[r2SCAN meta-GGA] silicon carbide (SiC) (P63mc, hexagonal), Si-site Nb at an a-type TED, 4H polytype, Burgers vector 1/3⟨11-20⟩, line along [0001], glide plane (1-100), lowest core structure found, one defect per 10.1 Å of line (remark: this method missed its lab check in Si; may not be converged with the cell's size; a better reconstructed core would probably bind less): segregation energy to the dislocation with EF at VBM + 0.69 eV, sign chosen so that positive means attraction = 3.30 eV, segregation energy to the dislocation with EF at VBM + 1.38 eV, sign chosen so that positive means attraction = 3.87 eV